- strontium hafnium tin oxide Sr2HfSnO6 (space group P4/mmm), at 5 GPa: DFT-r2SCAN cell parameter a 4.057 Å, unit-cell edge length c 8.068 Å, theoretical density 7.106 g/cm^3, nearest-neighbor distance averaged over all atoms 2.185 Å, average distance from the Sr site to its 12 nearest neighbors 2.864 Å
- W2Ti2SeTe7 (space group P3m1): rev-vdW-DF2 theoretical density 7.776 g/cm^3, nearest-neighbor distance averaged over all atoms 2.728 Å, cell parameter a 3.576 Å, unit-cell edge length c 27.68 Å, average distance from the Ti site to its 6 nearest neighbors 2.761 Å
- GeSiC2 (space group P3m1), +3.6% biaxial strain in the (11-20) plane, other dimensions held: MACE-MPA-0 (machine-learned potential) lowest zone-center optical phonon frequency (negative if imaginary) 191.4 cm-1
- Ge2As2Te5 (space group P-3m1), +1.5% uniaxial strain along [11-20], other dimensions held: rev-vdW-DF2 nearest-neighbor distance averaged over all atoms 2.915 Å, minimum first-shell distance around Ge 2.958 Å, longest Ge–neighbour distance in the first coordination sphere 3.001 Å
- lead zirconium tin oxide Pb2ZrSnO6 (space group Pmm2), -1.5% uniaxial strain along [100]: DFT-r2SCAN cell parameter a 4.075 Å, cell length b 5.848 Å, unit-cell edge length c 5.936 Å, theoretical density 8.457 g/cm^3, nearest-neighbor distance averaged over all atoms 2.106 Å, minimum first-shell distance around Zr 2.035 Å
- CsCl-type ScRu, +3% biaxial strain in the (111) plane: DFT-PBEsol (remark: without LO-TO splitting) ω_max(Γ) 228 cm-1
- beryllium gallium oxide BeGa2O4 (space group P21/m), +3.6% biaxial strain in the (001) plane, other dimensions held: DFT-PBE theoretical bandgap energy 2.18 eV
- lithium hafnium molybdenum oxide Li2HfMoO6 (space group R3): DFT-PBE cell parameter a 5.203 Å, unit-cell edge length c 13.93 Å, theoretical density 5.862 g/cm^3, nearest-neighbor distance averaged over all atoms 1.951 Å
- GeSe, sheet: DFT-PBEsol lowest zone-center optical phonon frequency (negative if imaginary) 75.27 cm-1
- SiGeO4 (space group Cmmm): HSE06@PBE theoretical bandgap energy 5.05 eV
- cobalt palladium silicide CoPd3Si4 (space group Pm): PET-OMat-S (machine-learned potential) atomic volume 14.2 A^3/atom
- GeBiSbTe4 (space group R3m), -0.8% uniaxial strain along [1-100]: rev-vdW-DF2 avg. transverse strain ε_T 0.250 %